Within ωB97M-V//ωB97X-D3(BJ), the gas-phase Br-loss channel [GeF$_3$Br]⁺ → [GeF$_3$]⁺ + Br (remark: not checked against measurements) is found to have an E$_{diss}$ at 0 K of 1.73 eV.

Within ωB97M-V//ωB97X-D3(BJ), the gas-phase dissociation AlMe2Br⁺ → AlMe2 + Br⁺ (remark: not checked against measurements) is found to have an E$_{diss}$ at 0 K of 6.86 eV.

the gas-phase dissociation HfF(NMe2)2⁻ → Hf(NMe2)2 + F⁻ was studied in ωB97M-V//ωB97X-D3(BJ) (remark: not checked against measurements), where its E$_{diss}$ at 0 K equals 3.68 eV.

Within ωB97M-V//ωB97X-D3(BJ), the gas-phase dissociation GaHMe2⁻ → GaMe2⁻ + H (remark: not checked against measurements; the ion is at best metastable) is found to have an E$_{diss}$ at 0 K of 2.34 eV.

the gas-phase dissociation In(EtCp)Me2⁺ (rearranged) → In(EtCp)Me + CH3⁺ was studied in ωB97M-V//ωB97X-D3(BJ) (remark: not checked against measurements), where its E$_{diss}$ at 0 K equals 5.19 eV.

Within ωB97M-V//ωB97X-D3(BJ), the gas-phase dissociation MoCp2(NH2)⁻ → MoCp(NH2)⁻ + Cp (remark: not checked against measurements) is found to have an E$_{diss}$ at 0 K of 3.68 eV.

Within ωB97M-V//ωB97X-D3(BJ), the gas-phase dissociation GaMe2(Me-amd)⁺ → GaMe2⁺ + Me-amd (Me-amd: N,N'-dimethylacetamidinato) (remark: not checked against measurements) is found to have an E$_{diss}$ at 0 K of 2.65 eV.

the gas-phase dissociation Zn(allyl)Cl⁻ → Zn(allyl)⁻ + Cl was studied in ωB97M-V//ωB97X-D3(BJ) (remark: not checked against measurements), where its E$_{diss}$ at 0 K equals 3.86 eV.

Within ωB97M-V//ωB97X-D3(BJ), TiCl$_2$(OH)⁻(g) → TiCl(OH)(g) + Cl⁻(g) (remark: not checked against measurements; a structure keeps a stray imaginary mode) is found to have an E$_{diss}$ at 0 K of 2.51 eV.

Within ωB97M-V//ωB97X-D3(BJ), the gas-phase Cl-loss channel [YCl$_3$]⁺ → [YCl$_2$]⁺ + Cl (remark: not checked against measurements) is found to have an E$_{diss}$ at 0 K of 1.30 eV.

the gas-phase dissociation CH2(SiCl3)2⁺ → SiCl3CH2⁺ (rearranged) + SiCl3 (parent molecule: bis(trichlorosilyl)methane) was studied in ωB97M-V//ωB97X-D3(BJ) (remark: not checked against measurements), where its E$_{diss}$ at 0 K equals 1.98 eV.

Within ωB97M-V//ωB97X-D3(BJ), MoHF⁻(g) → MoH(g) + F⁻(g) (remark: not checked against measurements) is found to have an E$_{diss}$ at 0 K of 2.97 eV.

bond cleavage in isolated TiCl$_2$(NH$_2$)⁻ giving TiCl$_2$ + NH$_2$⁻ was studied in ωB97M-V//ωB97X-D3(BJ) (remark: not checked against measurements), where its E$_{diss}$ at 0 K equals 4.44 eV.

Within ωB97M-V//ωB97X-D3(BJ), the gas-phase dissociation P(SiH3)⁺ (rearranged) → P⁺ + SiH3 (remark: not checked against measurements) is found to have an E$_{diss}$ at 0 K of 5.08 eV.

NH$_2$ elimination from gaseous CoF(NH$_2$)⁺ yielding CoF⁺ was studied in ωB97M-V//ωB97X-D3(BJ) (remark: not checked against measurements; a ground state's spin is unsure), where its E$_{diss}$ at 0 K equals 2.88 eV.

the gas-phase dissociation Mo(EtCp)(CO)2(NO)⁺ → Mo(CO)2(NO) + EtCp⁺ was studied in ωB97M-V//ωB97X-D3(BJ) (remark: not checked against measurements; the double hybrid and the other functionals disagree; a ground state's spin is unsure), where its E$_{diss}$ at 0 K equals 5.78 eV.

Within ωB97M-V//ωB97X-D3(BJ), the gas-phase dissociation IrH(CO)⁺ → Ir(CO)⁺ + H (remark: not checked against measurements; unsure, as CCSD(T) disagrees; includes a large, rough spin-orbit shift) is found to have an E$_{diss}$ at 0 K of 2.97 eV.

Within ωB97M-V//ωB97X-D3(BJ), the gas-phase dissociation ZnMe(GeH3)⁻ → Zn(GeH3) + CH3⁻ (remark: not checked against measurements) is found to have an E$_{diss}$ at 0 K of 2.97 eV.

Within ωB97M-V//ωB97X-D3(BJ), the gas-phase F-loss channel [CoF(OH)]⁺ → [Co(OH)]⁺ + F (remark: not checked against measurements) is found to have an E$_{diss}$ at 0 K of 3.13 eV.

PF$_3$ neutral loss (Ru(CO)$_4$(PF$_3$)⁻ → Ru(CO)$_4$⁻, gas phase) was studied in ωB97M-V//ωB97X-D3(BJ) (remark: not checked against measurements), where its E$_{diss}$ at 0 K equals 0.49 eV.

the gas-phase dissociation AlCl2(AsH3)⁺ → AlCl2 + AsH3⁺ was studied in ωB97M-V//ωB97X-D3(BJ) (remark: not checked against measurements), where its E$_{diss}$ at 0 K equals 3.84 eV.

Within ωB97M-V//ωB97X-D3(BJ), the gas-phase dissociation InMe2(OCH2CF3)⁻ → InMe2 + OCH2CF3⁻ (remark: not checked against measurements) is found to have an E$_{diss}$ at 0 K of 2.01 eV.

Within ωB97M-V//ωB97X-D3(BJ), the gas-phase dissociation SiMe3I⁻ (in loosely held pieces) → SiMe3 + I⁻ (remark: not checked against measurements; the ion is at best metastable; a dipole-bound anion wouldn't show in this basis) is found to have an E$_{diss}$ at 0 K of 0.38 eV.

the gas-phase dissociation SrBr⁻ → Sr + Br⁻ was studied in ωB97M-V//ωB97X-D3(BJ) (remark: not checked against measurements), where its E$_{diss}$ at 0 K equals 1.47 eV.